Computed values

When intermetallic TiRhCuSn (space group F-43m) is calculated with HISS+SOC, the calculated band-gap energy is 0.23 eV.